Calculated properties

Compound, Symmetry, System, Theory, Ionization energy [eV]
CdInSbS, R3m, "(11-20) slab, 6.6 Å film", HSE, 5.49
Cs3K2AuAs2, R-3m, "(11-20) surface, 6.0 Å film", HSE, 1.32
LiZnCl3, -, "neutral Cl-site vacancy (2-fold site) in a sheet, 40-atom cell", GGA-PBEsol, 5.77
LiAuS2, C2/m, "(1 0 0) slab, 13.4 Å film", HSE, 6.43